Calculated properties

Within r2SCAN+U, CsMo₃O₈ (cesium molybdenum oxide) (#164) is found to have a maximum magnetic moment on an individual atom of 1.65 μ_B, a net magnetization of 0.00 T and a magnetic energy difference ΔE = E_other − EFM (lowest-energy other order) of -10 meV per magnetic atom.

Within r2SCAN meta-GGA, Ruddlesden–Popper Sr₂FeO₃F is found to have a maximum magnetic moment on an individual atom of 3.62 μ_B, a net magnetization of 0.00 T and a magnetic energy difference ΔE = E_other − EFM (lowest-energy other order) of -282 meV per magnetic atom.

Tl₄NpO₅ (thallium neptunium oxide) (#87) was studied in r2SCAN meta-GGA, where its maximum magnetic moment on an individual atom equals 1.01 μ_B, its net magnetization equals 0.00 T and its magnetic energy difference ΔE = E_other − EFM (lowest-energy other order) equals -4 meV per magnetic atom.

Within r2SCAN+U, Na4FeO5 (I4) is found to have a maximum magnetic moment on an individual atom of 2.43 μ_B, a net magnetization of 0.00 T and a magnetic energy difference ΔE = E_other − EFM (lowest-energy other order) of -4 meV per magnetic atom.

Ca2HfVO6 (P21/c) was studied in r2SCAN+U, where its maximum magnetic moment on an individual atom equals 0.80 μ_B, its net magnetization equals 0.10 T and its magnetic energy difference ΔE = E_other − EFM (lowest-energy other order) equals 2.2 meV per magnetic atom.

Within DFT (PBE), MnZn₂ intermetallic (#227) is found to have a maximum magnetic moment on an individual atom of 3.67 μ_B, a net magnetization of 0.00 T, a magnitude of the spin polarisation of the Fermi-level density of states of 0.0 % and a magnetic energy difference ΔE = E_other − EFM (lowest-energy other order) of -111 meV per magnetic atom.

Within r2SCAN+U, Pb2Mn7O9 (Immm) (remark: the magnetic order is undecided) is found to have a maximum magnetic moment on an individual atom of 4.14 μ_B, a net magnetization of 0.22 T, a magnitude of the spin polarisation of the Fermi-level density of states of 10 % and a magnetic energy difference ΔE = E_other − EFM (lowest-energy other order) of -40 meV per magnetic atom.

U₂O₂Cl₅ (#63) was studied in r2SCAN meta-GGA, where its maximum magnetic moment on an individual atom equals 1.61 μ_B, its net magnetization equals 0.00 T and its magnetic energy difference ΔE = E_other − EFM (lowest-energy other order) equals -5 meV per magnetic atom.